Calculated properties

Within RPBE at r²SCAN's lattice, a pair made of a vacant carbon site and a silicon-on-carbon antisite in 4H-carborundum (space group No. 186) (4H polytype, -1 charge state, C1 symmetry) is found to have an interatomic distance d_Si–Si from the defect Si, averaged over 4 adjacent Si atoms of 2.192 Å.